Calculations on the platinum-lithium pair (Pt_Si–Liᵢ) in Si-I (charge 0, spin 1/2, about C1 symmetry, nucleus: Pt with 4 Si at 2.34 to 2.36 Å and 1 Li at 2.50 Å, part of the defect and with the most spin) with r2SCAN on HSE06 geometries (remark: the ground state is unsure) yield a Voronoi atomic spin population ρ of 0.220 electrons.

Calculations on an additional atom of silicon in Ni₃Si (Pm3̄m) (kick-out configuration on an Ni site) with LAK + defect scattering theory (remark: not checked against measurements; less reliable, as a host atom has left its site) yield a Δρ_0/c in the dilute limit of 99.5 μΩ cm per at.%.